First-principles data

1. Cu2SiO6Se in P-1: r2SCAN+rVV10 volume 13 Å³/atom
2. WMnMg2N4 in I4/mmm: r²SCAN maximum local magnetic moment 3.67 Bohr magnetons, μ_0M_s 0.00 T, magnitude of the spin polarization at the Fermi level 0.00 %, magnetic energy difference ΔE = E_other − EFM (lowest-energy other order) -10 meV per magnetic atom
3. Al4Fe4Sr4Li8As11P in Cmm2: r²SCAN net spin moment 0.0 Bohr magnetons per atom
4. MoC in P42mc: r²SCAN bulk modulus 367 GPa
5. Cr5B4 in P6/mmm: r²SCAN net spin moment 0.2 Bohr magnetons per atom
6. Au2GeSiP2 in P1: r2SCAN+rVV10 bulk modulus 102 GPa
7. Al3CuLa in I4mm: GGA-PBEsol volume 19 Å³/atom
8. Mn2NiLaN3 in Cmcm: r²SCAN maximum local magnetic moment 3.14 Bohr magnetons, μ_0M_s 0.00 T, magnitude of the spin polarization at the Fermi level 0.00 %, magnetic energy difference ΔE = E_other − EFM (lowest-energy other order) -113 meV per magnetic atom